Task: estimate the DFT-r2SCAN result for PdSr2 (Pa-3).
Answer: net magnetic moment 0.0 μB/atom

Task: estimate the DFT-r2SCAN result for Na2MgGeS4 (I-4).
Answer: net magnetic moment 0.0 μB/atom

Task: estimate the DFT-r2SCAN result for IrZn (P-6m2).
Answer: net magnetic moment 0.0 μB/atom

Task: estimate the DFT-r2SCAN result for AlLi3Pt4 (P-6m2).
Answer: net magnetic moment 0.0 μB/atom

Q: What does r2SCAN+rVV10 give for MoO3·H2O (P1)?
A: The net magnetic moment is 0.0 μB/atom.

Task: estimate the DFT-r2SCAN result for SrCoP (P63/mmc).
Answer: net magnetic moment 0.0 μB/atom

Task: estimate the r2SCAN+rVV10 result for CrRbSe2 (R-3m) (remark: the magnetic order is undecided).
Answer: net magnetic moment 0.8 μB/atom

Task: estimate the DFT-r2SCAN result for Ag4Tl3 (R-3m).
Answer: net magnetic moment 0.0 μB/atom